{"compound": "Si2GeN4", "space_group": "P2_1/m", "system": "neutral Ge monovacancy, supercell of 28 atoms", "method": "PBEsol", "total spin moment ms of the cell [Bohr magnetons]": 3.976, "highest spin moment of any atom [Bohr magnetons]": 0.738}
{"compound": "GaAl3O6", "space_group": "R3", "system": "neutral Ga vacancy, 40-atom cell", "method": "PBEsol+D3", "total spin moment ms of the cell [Bohr magnetons]": 3, "highest spin moment of any atom [Bohr magnetons]": 0.293}
{"compound": "hexagonal lanthanum sesquioxide", "system": "Ba-on-La substitution, 1 out of 12", "method": "PBE", "total spin moment ms of the cell [Bohr magnetons]": 0.987, "highest spin moment of any atom [Bohr magnetons]": 0.076}
{"compound": "Zn5S4Te", "space_group": "I-4m2", "system": "I substituting for S (site 1 of 2), 25% I", "method": "LAK", "total spin moment ms of the cell [Bohr magnetons]": 0.972, "highest spin moment of any atom [Bohr magnetons]": 0.264}
{"compound": "cubic tungstia", "system": "neutral W self-interstitial, supercell of 32 atoms", "method": "PBE", "remark": "doubtful: the moment doesn't fit the electron count, so bands are partly filled on this k-mesh", "total spin moment ms of the cell [Bohr magnetons]": 3.037, "highest spin moment of any atom [Bohr magnetons]": 1.884}
{"compound": "GaAlP2", "space_group": "R3m", "system": "neutral P vacancy (next to 1 Al and 3 Ga), 32-atom cell", "method": "PBEsol", "remark": "doubtful", "total spin moment ms of the cell [Bohr magnetons]": 0.111, "highest spin moment of any atom [Bohr magnetons]": 0.009}
{"compound": "Na3BN2", "space_group": "P2_1/c", "system": "neutral B self-interstitial, supercell of 24 atoms", "method": "PBE", "total spin moment ms of the cell [Bohr magnetons]": 1, "highest spin moment of any atom [Bohr magnetons]": 0.143}
{"compound": "calcium magnesium silicide", "space_group": "Pnma", "system": "Ta-on-Ca substitution, 1 out of 8", "method": "PBEsol", "remark": "doubtful: the moment doesn't fit the electron count, so bands are partly filled on this k-mesh", "total spin moment ms of the cell [Bohr magnetons]": 0.856, "highest spin moment of any atom [Bohr magnetons]": 0.273}
{"compound": "WMoSe4", "space_group": "P-3m1", "system": "Br substituting for Se (site 2 of 4), 1 in 24", "method": "PBE+D3(BJ)", "remark": "doubtful", "total spin moment ms of the cell [Bohr magnetons]": 0.250, "highest spin moment of any atom [Bohr magnetons]": 0.068}
{"compound": "In2GaAlO6", "space_group": "P-6m2", "system": "Zn substituting for Al, 1 in 4", "method": "PBEsol", "total spin moment ms of the cell [Bohr magnetons]": 0.998, "highest spin moment of any atom [Bohr magnetons]": 0.107}
{"compound": "ordered Ge0.75Si0.25O2", "space_group": "Cmmm", "system": "As-on-O substitution (site 3 of 3), 1 out of 16", "method": "PBE", "total spin moment ms of the cell [Bohr magnetons]": 0.999, "highest spin moment of any atom [Bohr magnetons]": 0.340}
{"compound": "Hg4Zn4S7Se", "space_group": "P3m1", "system": "Bi-on-S substitution (site 4 of 7), dopant: Bi, 4.76%", "method": "BLYP+D3(BJ)", "remark": "doubtful: the moment doesn't fit the electron count, so bands are partly filled on this k-mesh", "total spin moment ms of the cell [Bohr magnetons]": 0.776, "highest spin moment of any atom [Bohr magnetons]": 0.298}
{"compound": "MgZn3O4", "space_group": "Cm", "system": "Mn substituting for Zn (site 3 of 3), 1 in 18", "method": "LDA", "total spin moment ms of the cell [Bohr magnetons]": 4.952, "highest spin moment of any atom [Bohr magnetons]": 4.585}
{"compound": "K6Si2O7", "space_group": "P2_1/c", "system": "N-on-O substitution (site 3 of 4), 1 out of 14", "method": "PBEsol", "total spin moment ms of the cell [Bohr magnetons]": 1, "highest spin moment of any atom [Bohr magnetons]": 0.484}
{"compound": "MgCd2PAs", "space_group": "P3m1", "system": "neutral Mg monovacancy, supercell of 30 atoms", "method": "WC", "total spin moment ms of the cell [Bohr magnetons]": 0.008, "highest spin moment of any atom [Bohr magnetons]": 0.001}
{"compound": "CsBC7", "space_group": "Amm2", "system": "neutral O interstitial, supercell of 36 atoms", "method": "PBEsol", "remark": "doubtful: the moment doesn't fit the electron count, so bands are partly filled on this k-mesh", "total spin moment ms of the cell [Bohr magnetons]": 1.104, "highest spin moment of any atom [Bohr magnetons]": 0.677}
{"compound": "VNiSi", "space_group": "F-43m", "system": "neutral Ni interstitial, 24-atom cell", "method": "PBE", "total spin moment ms of the cell [Bohr magnetons]": 6.866, "highest spin moment of any atom [Bohr magnetons]": 0.894}
{"compound": "ordered W0.5Mo0.5S2", "space_group": "P-6m2", "system": "neutral W monovacancy, biaxial ε∥ = +3% on (0001), 24 atoms/cell", "method": "PBE+D3(BJ)", "remark": "doubtful: the moment doesn't fit the electron count, so bands are partly filled on this k-mesh", "total spin moment ms of the cell [Bohr magnetons]": 0.688, "highest spin moment of any atom [Bohr magnetons]": 0.107}
{"compound": "Zr2MoWO10", "space_group": "Cm", "system": "N substituting for O (site 7 of 8), 10% N", "method": "r2SCAN", "total spin moment ms of the cell [Bohr magnetons]": 1, "highest spin moment of any atom [Bohr magnetons]": 0.490}
{"compound": "InOBr", "space_group": "Pmmn", "system": "S substituting for Br, 25% S", "method": "r2SCAN", "total spin moment ms of the cell [Bohr magnetons]": 1, "highest spin moment of any atom [Bohr magnetons]": 0.543}
{"compound": "Mg3S2Se", "space_group": "P-3m1", "system": "As-on-Se substitution, 1 out of 4", "method": "WC", "remark": "doubtful: the moment doesn't fit the electron count, so bands are partly filled on this k-mesh", "total spin moment ms of the cell [Bohr magnetons]": 0.555, "highest spin moment of any atom [Bohr magnetons]": 0.218}
{"compound": "Pb2SnBr2I4", "space_group": "P3m1", "system": "S-on-Br substitution (next to 3 Pb), 1 out of 8", "method": "PBE+D3", "total spin moment ms of the cell [Bohr magnetons]": 0.950, "highest spin moment of any atom [Bohr magnetons]": 0.378}
{"compound": "ordered W0.5Mo0.5O3", "space_group": "P4cc", "system": "Ta-on-W substitution, 1 out of 4", "method": "LDA", "remark": "doubtful", "total spin moment ms of the cell [Bohr magnetons]": 0.498, "highest spin moment of any atom [Bohr magnetons]": 0.039}
{"compound": "Ba2H6CoO6", "space_group": "P21/c", "system": "neutral H vacancy (site 1 of 3), 30-atom cell", "method": "PBE", "total spin moment ms of the cell [Bohr magnetons]": 5, "highest spin moment of any atom [Bohr magnetons]": 2.450}